Y2O2Se (yttrium oxyselenide) in P-3m1 was studied in DFT (r2SCAN), where its modulus of rigidity equals 68 GPa and its Young's modulus equals 170 GPa.

Within DFT (r2SCAN), Y3Ni2Ga7 in Cmmm is found to have a modulus of rigidity of 56 GPa and a Young's modulus of 140 GPa.

Ca2HoZn3 in P4/mmm was studied in DFT (r2SCAN), where its modulus of rigidity equals 28 GPa and its Young's modulus equals 70 GPa.

PrPd4Sb2 in P42/mnm was studied in DFT (r2SCAN), where its modulus of rigidity equals 39 GPa and its Young's modulus equals 106 GPa.

Within DFT (r2SCAN), Nb3Rh in Pm-3n is found to have a modulus of rigidity of 95 GPa and a Young's modulus of 248 GPa.

chalcopyrite BeGeAs2 was studied in r2SCAN+rVV10, where its modulus of rigidity equals 59 GPa and its Young's modulus equals 141 GPa.

Within r2SCAN+U, NaTl2MoF6 in Fm-3m is found to have a modulus of rigidity of 23 GPa and a Young's modulus of 59 GPa.

SrV3O7 in Pmmn was studied in DFT (r2SCAN), where its modulus of rigidity equals 25 GPa and its Young's modulus equals 65 GPa.